DFT results

* monoclinic BiSb$_3$ (P2$_1$/m, no. 11): HSE06, intrinsic part, bands filled at 300 K spin Hall conductivity in HSE06 553 ħ/e S/cm, spin Hall conductivity in HSE06 with the spin along its own flow 283 ħ/e S/cm